[r2SCAN+U] Fe2TiO5 (ferric titanate) (#5): maximum local magnetic moment = 3.91 μ_B, Js = 0.00 T, lowest energy among non-FM spin configurations, referenced to FM = -181 meV per magnetic atom
[r2SCAN+rVV10] ZnGa2HfS6 (C2/m): average volume per atom = 21.7 Å^3/atom
[DFT-HSE06] ZnGeAsP (#24): calculated direct gap Eg^dir = 1.74 eV
[DFT-r2SCAN] Ni4SbAs3 (P-6m2): K0 = 141 GPa
[r2SCAN+DMFT at 600 K with a fixed double counting, paramagnetic] Fe9Ga7 (Cmmm), double counting: fixed, kelvin: 600: band gap of the paramagnetic state from DMFT = 0.0 eV, DMFT long-time local moment along one axis in the paramagnetic state, maximum over sites = 1.84 μ_B, largest single-axis instantaneous local moment from dynamical mean-field theory = 2.36 μ_B
[r2SCAN+U] CuLu3O6(111) (#73): IP = 6.12 eV
[Boltzmann equation in r2SCAN] CoNi2S6 (#61), temperature: 300: mean fractional phonon linewidth at T = 300 K from r²SCAN Boltzmann transport calculations = 0.81 %, relative coherence contribution to the lattice thermal conductivity at 300 K (BTE, r2SCAN) = 5.36 %
[r2SCAN+rVV10] Cd3HgS4 (#221): crystal density = 6.86 g/cm³, energy above the lowest-energy combination of other phases = 69 meV/atom, cohesive energy = 2.71 eV atom⁻¹, N(EF) = 0.13 per eV per atom
[DFT-r2SCAN] Ag2WMg (#225): magnetization M = 0.00 μ_B/atom
[DFT-r2SCAN] WHf6Sb2(11-20) (#189): surface formation energy = 1.56 J/m²
[DFT-r2SCAN] Ga6Mn2P (#156): average volume per atom = 18.4 Å^3/atom
[r2SCAN+rVV10] ZrCr2MgTe5 (#8) (remark: the magnetic order is undecided): maximum local magnetic moment = 3.81 μ_B, Js = 0.37 T, Fermi-level spin polarization magnitude = 53 %, lowest energy among non-FM spin configurations, referenced to FM = 0.0 meV per magnetic atom
[DFT-r2SCAN] Sc3O4 (P21/c): average volume per atom = 13.0 Å^3/atom
[r2SCAN+rVV10] CdHgO2 (#14): K0 = 65 GPa
[DFT-r2SCAN] ZrZn2O4 (#58): crystal density = 5.63 g/cm³, energy above the lowest-energy combination of other phases = 64 meV/atom, cohesive energy = 5.33 eV atom⁻¹
[PET-OMat, harmonic, on a structure that the potential relaxed and DFT didn't] Zr2CuO5 (#65): lowest zone-center optical phonon frequency (MLIP, imaginary shown as negative) = 85 cm⁻¹, maximum phonon frequency at Γ from a machine-learned interatomic potential (no NAC) = 602 cm⁻¹, phonon ω_min over cell-doubling q (ML potential, < 0 if imaginary) = 9 cm⁻¹, MLIP minimum phonon frequency ω_min (negative if imaginary, otherwise 0) = 0 cm⁻¹, MLIP maximum phonon frequency = 781 cm⁻¹, ⟨ωph⟩ (ML potential) = 322 cm⁻¹